ZrHfO4 in P4/nbm was studied in GW (G0W0 from r2SCAN), where its computed energy band gap equals 5.87 eV.